Calculated properties

At the r2SCAN meta-GGA level, scandium palladium silicide (Sc3Pd4Si4) (space group Immm) shows a density of states at the Fermi level of 0.49 per eV per atom.
According to r2SCAN meta-GGA, ZrPdZn (space group P63/mmc) has a density of states at the Fermi level of 0.64 per eV per atom.
According to r2SCAN meta-GGA, yttrium copper selenide (Y3CuSe2) (space group C2/m) has a density of states at the Fermi level of 0.61 per eV per atom.
According to r2SCAN meta-GGA, yttrium cobalt phosphide (YCoP) (space group I41md) has a density of states at the Fermi level of 0.72 per eV per atom.
At the r2SCAN meta-GGA level, Mg5Ni4Ag (space group P4/mmm) shows a density of states at the Fermi level of 0.32 per eV per atom.
According to r2SCAN meta-GGA, intermetallic Sr3CuAu3 (space group C2/m) has a density of states at the Fermi level of 0.52 per eV per atom.
At the r2SCAN+rVV10 level, La6Si2AsTe3 (space group C2/m) shows a density of states at the Fermi level of 0.24 per eV per atom.
According to r2SCAN meta-GGA, strontium tin silicide (Sr5SnSi2) (space group I4/mcm) has a density of states at the Fermi level of 0.15 per eV per atom.
According to r2SCAN meta-GGA, magnesium iridium silicide (Mg5Ir6Si) (space group Immm) has a density of states at the Fermi level of 0.39 per eV per atom.
At the r2SCAN meta-GGA level, magnesium rhodium oxide (MgRh3O6) (space group P2/m) shows a density of states at the Fermi level of 0.38 per eV per atom.
According to r2SCAN meta-GGA, intermetallic TiPdZn6 (space group P4/mmm) has a density of states at the Fermi level of 0.29 per eV per atom.
At the r2SCAN meta-GGA level, La2Pt6AlSi (space group Pmmn) shows a density of states at the Fermi level of 0.47 per eV per atom.
At the r2SCAN meta-GGA level, intermetallic CoNi4Ir2 (space group C2/m) shows a density of states at the Fermi level of 0.87 per eV per atom.
According to r2SCAN meta-GGA, intermetallic Pd4Pt3Cu (space group C2/m) has a density of states at the Fermi level of 1.36 per eV per atom.
According to r2SCAN meta-GGA, K4AtO6 (space group R-3c) has a density of states at the Fermi level of 0.55 per eV per atom.
According to r2SCAN meta-GGA, Ba2Ge2Si (space group C2/m) has a density of states at the Fermi level of 0.33 per eV per atom.